tetragonal LaCo₂Al₉ (I4₁/amd, #141) by r2SCAN → electrons per atom (filled shells, Al 3p) 2.2, band centre from the Fermi level (filled shells, Al 3p) -4.17 eV
trigonal LaMgInGe₂ (P3m1, #156) by r2SCAN → electrons per atom (filled shells, In 5p) 2.0, band centre from the valence band top (filled shells, In 5p) -3.94 eV, electrons per atom (filled shells, Ge 4s) 1.4, band centre from the valence band top (filled shells, Ge 4s) -8.53 eV, electrons per atom (filled shells, Ge 4p) 3.3, band centre from the valence band top (filled shells, Ge 4p) -2.34 eV
trigonal Ti₈Al₄CN₃ (P3̄m1, #164) by r2SCAN → electrons per atom (filled shells, Ti 3d) 2.8, band centre from the Fermi level (filled shells, Ti 3d) -2.40 eV, electrons per atom (filled shells, Al 3p) 2.4, band centre from the Fermi level (filled shells, Al 3p) -2.85 eV, electrons per atom (filled shells, C 2p) 3.3, band centre from the Fermi level (filled shells, C 2p) -3.47 eV
monoclinic SrPuO₂(TeO₃)₂ (C2/m, #12) by r²SCAN+rVV10 → electrons per atom (filled shells, Te 5p) 1.9, band centre from the valence band top (filled shells, Te 5p) -3.92 eV, electrons per atom (filled shells, O 2p) 4.8, band centre from the valence band top (filled shells, O 2p) -2.58 eV
monoclinic Y₆GaSe₅ (C2/m, #12) by r2SCAN → electrons per atom (filled shells, Y 4d) 2.1, electrons per atom (filled shells, Ga 4s) 1.2, band centre from the Fermi level (filled shells, Ga 4s) -6.42 eV, electrons per atom (filled shells, Ga 4p) 2.6, band centre from the Fermi level (filled shells, Ga 4p) -1.50 eV, electrons per atom (filled shells, Se 4p) 4.6
Ba3NdRu2O9 (P63/m) by r2SCAN → electrons per atom (filled shells, O 2p) 5.0, band centre from the valence band top (filled shells, O 2p) -3.28 eV
orthorhombic Ca₃Ga₃Ge₂ (Cmcm, #63) by r2SCAN → electrons per atom (filled shells, Ga 4s) 1.2, band centre from the Fermi level (filled shells, Ga 4s) -6.88 eV, electrons per atom (filled shells, Ga 4p) 2.6, band centre from the Fermi level (filled shells, Ga 4p) -2.95 eV, electrons per atom (filled shells, Ge 4s) 1.3, band centre from the Fermi level (filled shells, Ge 4s) -9.12 eV
tetragonal La₂Ag (I4/mmm, #139) by r2SCAN → electrons per atom (filled shells, La 5d) 2.3, band centre from the Fermi level (filled shells, La 5d) -1.21 eV, electrons per atom (filled shells, La 4f) 0.1, band centre from the Fermi level (filled shells, La 4f) -1.00 eV, electrons per atom (filled shells, Ag 4d) 9.7, band centre from the Fermi level (filled shells, Ag 4d) -5.04 eV
Ta3Al (Cmcm) by r2SCAN → electrons per atom (filled shells, Ta 5d) 4.0, band centre from the Fermi level (filled shells, Ta 5d) -2.09 eV, electrons per atom (filled shells, Al 3p) 2.4, band centre from the Fermi level (filled shells, Al 3p) -3.00 eV
orthorhombic CrAu₆Ga (Fmmm, #69) by r2SCAN → electrons per atom (filled shells, Cr 3d) 5.0, band centre from the Fermi level (filled shells, Cr 3d) -1.77 eV, electrons per atom (filled shells, Au 5d) 9.7, band centre from the Fermi level (filled shells, Au 5d) -4.66 eV, electrons per atom (filled shells, Ga 4s) 1.4, band centre from the Fermi level (filled shells, Ga 4s) -6.95 eV
monoclinic Ba₂CuO₂I (P2₁/m, #11) by r²SCAN+rVV10 → electrons per atom (filled shells, I 5p) 5.7, band centre from the valence band top (filled shells, I 5p) -2.75 eV
monoclinic LaZnInTe₃ (P2₁/m, #11) by r²SCAN+rVV10 → electrons per atom (filled shells, La 5d) 1.9, electrons per atom (filled shells, La 4f) 0.2, band centre from the valence band top (filled shells, La 4f) -1.40 eV, electrons per atom (filled shells, Zn 3d) 10, band centre from the valence band top (filled shells, Zn 3d) -7.40 eV, electrons per atom (filled shells, In 5s) 1.9
LaNiPtGa2 (P4/nmm) by r2SCAN → electrons per atom (filled shells, La 5d) 2.2, band centre from the Fermi level (filled shells, La 5d) -2.63 eV, electrons per atom (filled shells, La 4f) 0.2, band centre from the Fermi level (filled shells, La 4f) -1.72 eV, electrons per atom (filled shells, Ni 3d) 8.9, band centre from the Fermi level (filled shells, Ni 3d) -1.78 eV
monoclinic HfTi₂NiPd₃As₄ (Pm, #6) by r2SCAN → electrons per atom (filled shells, Pd 4d) 9.1, band centre from the Fermi level (filled shells, Pd 4d) -3.89 eV, electrons per atom (filled shells, As 4s) 1.6, band centre from the Fermi level (filled shells, As 4s) -12.18 eV, electrons per atom (filled shells, As 4p) 3.8, band centre from the Fermi level (filled shells, As 4p) -4.30 eV
cubic K₄U₃NbO₁₂ (Im3̄m, #229) by r²SCAN+U → electrons per atom (filled shells, Nb 4d) 2.5, band centre from the valence band top (filled shells, Nb 4d) -3.89 eV, electrons per atom (filled shells, O 2p) 4.7, band centre from the valence band top (filled shells, O 2p) -2.78 eV
cubic Ga₃Ge (Pm3̄m, #221) by r2SCAN → electrons per atom (filled shells, Ge 4p) 2.4, band centre from the Fermi level (filled shells, Ge 4p) -3.84 eV
BaMnN3 (Cmcm) by r2SCAN → electrons per atom (filled shells, Ba 5p) 6.0, band centre from the Fermi level (filled shells, Ba 5p) -13.67 eV, electrons per atom (filled shells, Mn 3d) 5.3, band centre from the Fermi level (filled shells, Mn 3d) -3.38 eV, electrons per atom (filled shells, N 2p) 3.7, band centre from the Fermi level (filled shells, N 2p) -5.28 eV
orthorhombic C₄H₈N₂O₅ (Pnma, #62) by r²SCAN+rVV10 → electrons per atom (filled shells, C 2p) 2.2, band centre from the valence band top (filled shells, C 2p) -5.59 eV, electrons per atom (filled shells, H 1s) 0.5, band centre from the valence band top (filled shells, H 1s) -6.13 eV, electrons per atom (filled shells, O 2p) 4.8, band centre from the valence band top (filled shells, O 2p) -2.85 eV
NaTl2YCl6 (P21/c) by r²SCAN+rVV10 → electrons per atom (filled shells, Tl 6s) 2.0, band centre from the valence band top (filled shells, Tl 6s) -2.65 eV, electrons per atom (filled shells, Tl 6p) 0.7, electrons per atom (filled shells, Y 4d) 1.6, electrons per atom (filled shells, Cl 3p) 5.5, band centre from the valence band top (filled shells, Cl 3p) -1.64 eV
tetragonal Fe₂Al₃ (I4/mmm, #139) by r2SCAN → electrons per atom (filled shells, Fe 3d) 7.1, band centre from the Fermi level (filled shells, Fe 3d) -1.53 eV, electrons per atom (filled shells, Al 3p) 2.3, band centre from the Fermi level (filled shells, Al 3p) -4.01 eV
triclinic C₁₉H₁₂Cl₂N₂O₄ (P1̄, #2) by r²SCAN+rVV10 → electrons per atom (filled shells, C 2p) 2.7, band centre from the valence band top (filled shells, C 2p) -5.18 eV, electrons per atom (filled shells, H 1s) 0.7, band centre from the valence band top (filled shells, H 1s) -6.25 eV, electrons per atom (filled shells, O 2p) 4.4, band centre from the valence band top (filled shells, O 2p) -4.50 eV
CsKMn2Br6 (C2/c) by r²SCAN+U+rVV10 → electrons per atom (filled shells, Br 4p) 5.7, band centre from the valence band top (filled shells, Br 4p) -1.26 eV
monoclinic CuRhTe₄ (P2/m, #10) by r²SCAN+rVV10 → electrons per atom (filled shells, Cu 3d) 9.7, band centre from the Fermi level (filled shells, Cu 3d) -3.51 eV, electrons per atom (filled shells, Rh 4d) 8.3, band centre from the Fermi level (filled shells, Rh 4d) -3.04 eV, electrons per atom (filled shells, Te 5s) 1.9, band centre from the Fermi level (filled shells, Te 5s) -11.77 eV
orthorhombic Fe₇C₃ (Pnma, #62) by r2SCAN → electrons per atom (filled shells, Fe 3d) 6.7, band centre from the Fermi level (filled shells, Fe 3d) -2.95 eV, electrons per atom (filled shells, C 2p) 3.5, band centre from the Fermi level (filled shells, C 2p) -5.80 eV